Calculations on the Si_C–Oᵢ complex in 4H-SiC (#186) (4H polytype, charge +1, spin 1/2, on the quasi-cubic site of C, about C1 symmetry, nucleus: Si with 4 C at 1.87 to 1.89 Å, 4.63 Å from the atom with the most spin) with HSE06 hybrid DFT (remark: this charge is never the stable one; the isotropic part lacks core polarization) yield a ²⁹Si isotropic hyperfine coupling constant of -51.3 MHz and an anisotropic part b of the silicon-29 hyperfine interaction (where A∥ = a + 2b) of -7.06 MHz. Calculations on the Au_Si–Liᵢ complex in Si (charge -1, spin 1/2, about C1 symmetry, nucleus: Si with 4 Si at 2.35 to 2.37 Å, 5.88 Å from the atom with the most spin) with PBEsol on HSE06 geometries (remark: the isotropic part lacks core polarization) yield a ²⁹Si isotropic hyperfine coupling constant of -17.6 MHz and an anisotropic part b of the silicon-29 hyperfine interaction (where A∥ = a + 2b) of -3.12 MHz.